First-principles data

interstitial H near SiO2-covered polar faces of GaN, amorphous SiO2 side of interface 2, 2.4 Å in, GaN N face (000-1), bonds to 1 O when q = +1, to 1 Ga when q = -1 by r2SCAN (remark: one site in one model; one charge is only metastable; its depth differs with its charge; the same calculation in HSE06 missed its lab check) -> transition level above valence band of GaN (+1/-1) 2.52 eV
a free-standing (001) film of 6 cation layers cut from monoclinic (P21/c) HfO2, with 2 NH3 taken up on each face per 26 Å² cell by r2SCAN+rVV10 (remark: not checked against measurements; sensitive to the arrangement of H; the k-mesh can miss a band edge) -> ionisation energy (mean of both faces) 4.36 eV
transition structure for gas-phase silyl-group transfer between MoOCl3 and SiHCl3 to form MoO(SiCl3)Cl2 and HCl, on the S = 1/2 spin surface by ωB97X-D3(BJ) -> Mo-Cl distance (breaking bond) 2.46 Å, Mo-Cl Mayer bond order (breaking bond) 0.65, H-Si distance (breaking bond) 1.95 Å, H-Si Mayer bond order (breaking bond) 0.17, Mo-Si distance (forming bond) 2.68 Å, Mo-Si Mayer bond order (forming bond) 0.70
reaction Ru(CH2CHCH2)2(cod)* → Ru(cyclo[CCH2CH2CHCHCH2CH2CH])(CH2CHCH2)2* + H* on Ru(0001), cod: 1,5-cyclooctadiene by rev-vdW-DF2 (remark: this method missed its lab check; it probably has a faster way to split) -> activation barrier from the adsorbed reactant 0.70 eV, energy of the transition state relative to the gas-phase reactant -0.77 eV
cubic CaF2, H interstitial defect neighboring a Ca vacancy, q = -1 by r2SCAN (remark: such values missed their lab check, which had only other elements) -> initial-state F 1s binding-energy shift from the perfect crystal (mean over 2 atoms 3.8 Å from the defect's centre) -0.21 eV, initial-state F 1s binding-energy shift from the perfect crystal (mean over 2 atoms 3.9 Å from the defect's centre) -0.21 eV, initial-state Ca 2p binding-energy shift from the perfect crystal (one atom 4.6 Å from the defect's centre) -0.70 eV
indium zinc oxide (amorphous, 1 In per 1 Zn), O atom (bonded to 3 In; 3.23 Å from the defect) at an O vacancy holding two H (charge 0; as two H on metals; the missing O was bonded to 2 In and 1 Zn; nearest metals Zn at 1.9 Å, In at 2.0 Å, In at 2.1 Å, In at 3.1 Å and In at 3.4 Å) by r2SCAN (remark: not checked against measurements; a learned potential made the glass; includes a lasting rearrangement of the glass; with the core hole its sign may differ) -> initial-state O 1s binding-energy shift (relative to its element's mean in the defect-free film) -0.24 eV, initial-state O 1s binding-energy shift (relative to the same atom without the defect) -0.05 eV
low-density amorphous InGaZnO4 (5.53 g/cm³), O atom (neighbours Ga at 1.91 Å (which has 4 O), Zn at 1.98 Å (4 O), Zn at 2.06 Å (4 O), In at 2.27 Å (5 O); 2.33 Å from the defect) at an O vacancy (charge +2; the missing O was bonded to 1 Ga and 2 Zn; nearest metals Zn at 2.2 Å, Ga at 2.3 Å, Zn at 2.5 Å, Zn at 3.1 Å and Ga at 3.7 Å) by HSE06 ΔSCF on r2SCAN geometries (remark: not checked against measurements; a learned potential made the glass; without the cell's charged background, about 0.2 eV higher per unit of positive charge) -> core-level O 1s binding-energy shift (relative to its element's mean in the defect-free film) 1.00 eV
AlF3* on Al/Co-terminated CoAl(110) by RPBE//rev-vdW-DF2 (remark: the same calculation in rev-vdW-DF2 missed its lab check on binding energies) -> harmonic free energy of adsorption at 10 Pa (200 °C) 0.07 eV, harmonic free energy of adsorption at 10 Pa (300 °C) 0.32 eV, harmonic free energy of adsorption at 10 Pa (400 °C) 0.57 eV
hcp MoH by r2SCAN+rVV10//rev-vdW-DF2 (remark: not checked against measurements) -> harmonic free energy of formation at 200 °C (from solid Mo and H2 gas at 1 bar) 0.133 eV/atom, harmonic free energy of formation at 300 °C (from solid Mo and H2 gas at 1 bar) 0.165 eV/atom, harmonic free energy of formation at 400 °C (from solid Mo and H2 gas at 1 bar) 0.198 eV/atom
MFM capacitor at 0 V (ferroelectric: tetragonal P4mm KNbO3 (001), both electrodes: V (001)), abrupt interfaces, bcc V metal strained to match a single-domain, NbO2-terminated film of 17 cation planes by r2SCAN+rVV10 (remark: the same calculation in HSE06 missed its lab check; the electrode is strained by up to 5.8%; sensitive to spin; carriers spilled into the film in r2SCAN+rVV10, so barriers and fields reflect a pinned band edge, not the interface) -> electron barrier (interface that the polarization points away from) 0.47 eV, electron barrier (interface that the polarization points toward) -0.26 eV, hole barrier (interface that the polarization points away from) 1.50 eV, hole barrier (interface that the polarization points toward) 2.24 eV
bare (110) face of RuAl, C atom (bonded to 3 H and Zn; one of 2 alike) of intact adsorbed ZnMe2, areal coverage of 1.00 per square nanometer by PBEsol ΔSCF on r2SCAN+rVV10 geometries (remark: not checked against measurements; at best metastable, as a reacted form is lower) -> core-level C 1s binding-energy shift (relative to C bonded to 3 H and Zn in gaseous ZnMe2, after adding the adsorbate-free surface's work function) -1.51 eV
In-Ga-Zn oxide (amorphous, 10:1:1 metal atomic ratio), In atom (bonded to 5 O; 2.86 Å from the defect) at interstitial H (charge +1; as a hydroxyl; nearest metals Zn at 2.4 Å, In at 2.6 Å, Ga at 2.6 Å, In at 2.7 Å and In at 2.8 Å) by LAK on r2SCAN geometries (remark: such values missed their lab check, which had only other elements; a learned potential made the glass) -> quadrupole coupling C_Q of ¹¹⁵In 236 MHz
Ta [Im-3m, no. 229], self-supporting film (orientation (110), thickness 1.17 nm), 5 layers of atoms, upper face decorated with ordered oxygen adatoms (6.5 nm⁻²), J ∥ [001], T = 300 K by RPBE on rescaled r2SCAN geometries (remark: not checked against measurements) -> ballistic conductance per width 20.4 G₀/nm, ballistic conductance per cross-sectional area 1.34 ×10¹⁵ S/m², ratio to the bulk's ballistic conductance per area 0.767, ratio to the bulk's conductivity (at the same constant relaxation time) 0.582, ratio to the clean film's ballistic conductance (along the same crystal direction) 0.875
α-quartz SiO2 [P3221], interstitial B, charge +2, spin 1/2, about C1 symmetry, nucleus: O with 1 B at 1.48 Å and 2 Si at 1.77 to 1.79 Å, 1.48 Å from the atom with the most spin by HSE06 (remark: this charge is never the stable one) -> principal ¹⁷O hyperfine value (smallest in size) -59.9 MHz, principal ¹⁷O hyperfine value (middle in size) -61.6 MHz, principal ¹⁷O hyperfine value (largest in size) -74.4 MHz, core-polarization part of the isotropic ¹⁷O hyperfine coupling 0.79 MHz
In-Ga-Zn oxide (amorphous, 1:3:6 metal atomic ratio), Zn atom (neighbours O at 1.92, 2.00 and 2.02 Å; H at 1.61 Å; nearest metal Zn at 2.88 Å; 1.61 Å from the defect) at interstitial H (charge -1; as H on metal; nearest metals Zn at 1.6 Å, Zn at 1.6 Å, In at 2.7 Å, Zn at 3.1 Å and Zn at 3.2 Å) by HSE06 ΔSCF on r2SCAN geometries (remark: not checked against measurements; a learned potential made the glass; usually not the lowest form at this charge; includes a lasting rearrangement of the glass; without the cell's charged background, about 0.2 eV higher per unit of positive charge) -> core-level Zn 2p binding-energy shift (relative to its element's mean in the defect-free film) 0.12 eV
bare α-Al2O3(0001), Cl atom (bonded to Zr, and to Al of the surface; Cl-Zr 2.62 Å, Cl-surface Al 2.27 Å; one of 2 alike) of intact adsorbed ZrCl4, coverage 0.73 per nm² by HSE06 ΔSCF on r2SCAN+rVV10 geometries (remark: not checked against measurements) -> core-level Cl 2p3/2 binding-energy shift (relative to Cl bonded to Zr in gaseous ZrCl4) -1.42 eV